Formula  Space group  Case  Theory  Remark  Surface formation energy [J m⁻²]
(001) MnFe6 surface  C2/m  5.6 Å slab  SevenNet-l3i5 (machine-learned potential)  -  2.3
(110) L10 NiZn surface  -  7.7 Å slab  DFT-PBE  -  1.6
(100) Zn5S3SeTe surface  Imm2  4.0 Å slab  PET-MAD-S 1.6+D3(BJ) (machine-learned potential)  -  0.5
(010) Al5InN6 surface  C2/m  8.9 Å slab  DFT-PBEsol  -  3.3
(100) CeZnSbO surface  P4/nmm  6.1 Å slab  PET-OMat-S (machine-learned potential)  -  0.5
TiAs2 (titanium diarsenide)  Pnnm  (010) surface plane, 16.4 Å slab  DFT-r2SCAN  doubtful: it includes the strain energy of another functional's geometry  1.0
(11-20) TiCrC2 surface  R-3m  7.3 Å slab  DFT-PBE  doubtful: it includes the strain energy of another functional's geometry  2.9
(11-20) Ge5Si2C surface  P3m1  9.4 Å slab  DFT-r2SCAN  doubtful: it includes the strain energy of another functional's geometry  0.5
(100) MgGaN surface  P4/nmm  7.9 Å slab  DFT-PBEsol  -  1.5
(100) CeRuPO surface  P4/nmm  7.9 Å slab  CHGNet 0.3.0 (machine-learned potential)  -  0.8
(001) WMoC surface  P2_1/c  12.1 Å slab  DFT (LDA)  doubtful: it includes the strain energy of another functional's geometry  3.7
(010) orthorhombic indium monosulfide surface  Pnnm  21.4 Å slab  PW91  doubtful: it includes the strain energy of another functional's geometry  0.6